First-principles data

formula & case & theory & remark & result \\
\hline
step CH$_{4}$* → CH$_{3}$* + H* on CH$_{3}$-precovered CoSi(100) (Co/Si termination, 6.8 CH$_{3}$ nm⁻²) & periodic surface cell of 1.17 square nanometres & optB88-vdW//rev-vdW-DF2 & the same calculation in rev-vdW-DF2 missed its lab check on clean surfaces' barriers; the layer rearranges into a higher form than its reference, and a lower one may exist & reverse activation energy relative to the separately adsorbed products 0.22 eV \\
NbSi$_{2}$(10$\bar{1}$2) surface reaction HCN* → CH* + N* (Si-terminated slab, 3.9 at./nm² of preadsorbed Si) & periodic surface cell of 1.53 square nanometres & rev-vdW-DF2 & this method missed its lab check on clean surfaces' barriers; the surface itself rearranges; an adsorbed state may be short-lived; the search may have missed a lower arrangement of the layer & reverse activation energy relative to the separately adsorbed products 2.11 eV \\
Ir(CH$_{2}$CHCH$_{2}$)* scission to Ir(CH$_{2}$CHCH)* + H* on Si-terminated IrSi (011) (axis convention b < a < c) precovered by 15.3 Si nm⁻² & periodic surface cell of 1.57 square nanometres & RPBE//rev-vdW-DF2 & the surface itself rearranges; the layer is metastable & reverse activation energy relative to the separately adsorbed products 2.10 eV \\
the reaction CO* → C* + O* on Mo(110) precovered with 8.9 Cl per nm² & 1.12 nm² cell & RPBE//rev-vdW-DF2 & the surface itself rearranges; the layer rearranges into a higher form than its reference, and a lower one may exist; the barrier may be too high, as the path starts above the reactants' lowest state & reverse activation energy relative to the separately adsorbed products 2.73 eV \\
formation of HCO* and OH* from HCOOH* on ruthenium (0001) precovered with CH$_{2}$CHCH$_{2}$ at an areal density of 2.9 × 10¹⁴ cm⁻² & periodic surface cell of 1.02 square nanometres & r²SCAN+rVV10//rev-vdW-DF2 & the same calculation in rev-vdW-DF2 missed its lab check on clean surfaces' barriers; an adsorbed state may be short-lived & reverse activation energy relative to the separately adsorbed products 0.83 eV \\
AlH(CH$_{3}$)$_{2}$* → AlH(CH$_{3}$)* + CH$_{3}$* on the (110) face of NiAl, Al/Ni-terminated, with 2.4 Cp nm⁻² preadsorbed & periodic surface cell of 1.64 square nanometres & rev-vdW-DF2 & this method missed its lab check on clean surfaces' barriers; the search may have missed a lower arrangement of the layer & reverse activation energy relative to the separately adsorbed products 0.29 eV \\
AlCl dissociation (AlCl* → Al* + Cl*) on RhAl(110), Al/Rh terminated, at an O precoverage of 8.9 per nm² & periodic surface cell of 1.01 square nanometres & rev-vdW-DF2 & this method missed its lab check on clean surfaces' barriers; the surface itself rearranges; the saddle has no imaginary mode on a rigid slab; the layer rearranges into a higher form than its reference, and a lower one may exist; may include a further rebuilding of the surface & reverse activation energy relative to the separately adsorbed products 0.93 eV \\
reaction SiCl$_{4}$* → SiCl$_{3}$* + Cl* on Ni-terminated δ-Ni$_{2}$Si(100) (axes b < a < c) precovered with 2.9 PF$_{3}$ per nm² & periodic surface cell of 1.05 square nanometres & RPBE//rev-vdW-DF2 & the layer rearranges into a higher form than its reference, and a lower one may exist; the saddle is mainly another motion than the bond's breaking & reverse activation energy relative to the separately adsorbed products 1.43 eV \\
SiCl$_{4}$* dissociation to SiCl$_{3}$* + Cl* over Si-precovered, Si-terminated tetragonal WSi$_{2}$(112) (14.5 adatoms/nm²) & periodic surface cell of 1.24 square nanometres & r²SCAN+rVV10//rev-vdW-DF2 & the same calculation in rev-vdW-DF2 missed its lab check on clean surfaces' barriers; the surface itself rearranges; the search may have missed a lower arrangement of the layer; the saddle is mainly another motion than the bond's breaking & reverse activation energy relative to the separately adsorbed products 2.20 eV \\
CH$_{3}$OH* → CH$_{3}$O* + H* on Rh(211) already carrying 9.4 × 10¹⁴ CO/cm² & periodic surface cell of 1.07 square nanometres & RPBE//rev-vdW-DF2 & the layer rearranges into a higher form than its reference, and a lower one may exist & reverse activation energy relative to the separately adsorbed products 0.54 eV; transition-state energy relative to that on the clean surface, both referenced to the gas phase 0.98 eV \\
dissociation of adsorbed CH$_{4}$ into adsorbed CH$_{3}$ and adsorbed H on the Si-terminated (111) surface of CoSi$_{2}$ precovered with 5.4 CH$_{3}$ per nm² & periodic surface cell of 1.12 square nanometres & optB88-vdW//rev-vdW-DF2 & the same calculation in rev-vdW-DF2 missed its lab check on clean surfaces' barriers; the surface itself rearranges; the layer rearranges into a lower form than its reference & reverse activation energy relative to the separately adsorbed products 2.03 eV \\
the reaction CO2* → CO* + O* on Al-terminated RuAl(100) precovered with 11.2 CO per nm² & 1.07 nm² cell & r²SCAN+rVV10//rev-vdW-DF2 & the same calculation in rev-vdW-DF2 missed its lab check on clean surfaces' barriers; the layer rearranges into a higher form than its reference, and a lower one may exist; the top lies below the separated reactants or products & reverse activation energy relative to the separately adsorbed products -0.01 eV; E$_{TS}$ − E(gas-phase reactant) 0.55 eV \\